B2 Ba2 Cl1 Gd1 O6 (space group P21/m, No. 11)
functional: r²SCAN shifted to the HSE06 gap
index of refraction at 589 nm for light polarized 37° from the c-axis: 1.73
refractive index at 589 nm for light polarized along b: 1.79
index of refraction at 31° to the a-axis for a wavelength of 589 nm: 1.80

Cd2 O6 Te1 Tl2 (space group C2/m, No. 12)
functional: r²SCAN+SOC
valence-band spin splitting: 0.00 meV
valence-band spin-splitting coefficient α: 0.00 eV Å
conduction-band spin splitting Δc: 0.00 meV
spin-splitting coefficient α for conduction electrons: 0.00 eV Å

Bi4 Gd1 O8 (space group Cm, No. 8)
functional: HSE06
calculated smallest direct gap: 0.72 eV

K3TlCl4 (space group I4/mmm)
functional: r²SCAN+rVV10 shifted to the HSE06 gap
direct absorption onset at α = 1 μm⁻¹: 4.43 eV
calculated absorption onset relative to the band gap: 0.02 eV
direct absorption onset at α = 10 μm⁻¹: 4.60 eV
optical absorption coefficient for vertical transitions at a wavelength of 589 nm: 0.00 per μm
ideal solar conversion efficiency of a 0.5 micron thick PV cell without phonon-assisted absorption: 0.0 %

Ag1 Au1 Hf2 (space group Pmma, No. 51)
functional: r2SCAN
mean Bader atomic volume of hafnium: 17.5 Å3
mean Bader atomic volume of silver: 19.5 Å3
mean Bader atomic volume of gold: 22.7 Å3

Co1 Cu2 Ni1 (space group R3m, No. 160)
functional: r2SCAN
ε2^inter(3 eV): 11
ε2^inter(5 eV): 4.6

Ba5 F2 N4 Ta1 (space group Amm2, No. 38)
functional: r2SCAN
mean Bader atomic volume of barium: 27.0 Å3
mean Bader atomic volume of tantalum: 13.2 Å3
mean Bader atomic volume of nitrogen: 19.4 Å3
mean Bader atomic volume of fluorine: 15.3 Å3

SrAlSn (space group P63/mmc)
functional: r2SCAN
shortest Al–Sn bond length: 2.77 Å
shortest Sr–Al bond length: 3.18 Å
shortest Sr–Sn bond length: 3.45 Å

Cl4 F1 Tc1 (space group P-1, No. 2)
functional: r²SCAN+rVV10
Tc 4d PDOS per atom integrated over occupied states: 4.9
barycentre of the filled part of the Tc 4d band referenced to the Fermi energy: -3.66 eV
Cl 3p PDOS per atom integrated over occupied states: 5.2
barycentre of the filled part of the Cl 3p band referenced to the Fermi energy: -2.59 eV
F 2p PDOS per atom integrated over occupied states: 5.6
barycentre of the filled part of the F 2p band referenced to the Fermi energy: -4.85 eV

Al2 Ca1 Cu1 (space group Cmcm, No. 63)
functional: r2SCAN
bulk modulus K: 58 GPa

SrRhCu (space group Imma)
functional: r2SCAN
principal EFG component Vzz at the Sr site: -0.82 ×10²¹ V/m²
Sr quadrupolar asymmetry parameter ηQ: 0.37
magnitude of the Sr quadrupole coupling constant: 6.04 MHz
highest zero-field quadrupole resonance frequency of the Sr nuclei: 0.995 MHz
principal EFG component Vzz at the Rh site: -8.14 ×10²¹ V/m²
Rh quadrupolar asymmetry parameter ηQ: 0.18

Nb5 Pb1 Se8 (space group C2/m, No. 12)
functional: r2SCAN
shortest Nb–Se bond length: 2.51 Å
shortest Pb–Se bond length: 3.29 Å

Nd3NS3 (space group Pnma)
functional: HSE06
remark: 4f levels left out
calculated band gap: 2.0 eV

Cu1 Mn1 Zn6 (space group P4/mmm, No. 123)
functional: r2SCAN
shortest Cu–Zn bond length: 2.60 Å
smallest zinc–zinc separation d_min: 2.60 Å
shortest Mn–Zn bond length: 2.66 Å

Rb3Pm3PaS8 (space group R-3m)
functional: r²SCAN+rVV10
remark: 4f levels left out
ΔE_hull: 13 meV atom⁻¹
theoretical density: 4.30 g/cc
μ_net without 4f moments: 1 μB per formula unit
energy of formation including the spin-orbit interaction: -2.079 eV/atom

Fe1 Ho1 Si1 (space group P4/nmm, No. 129)
functional: r2SCAN
Re(ε) at 633 nm: 1.3
imaginary part of the dielectric constant at a wavelength of 633 nm: 14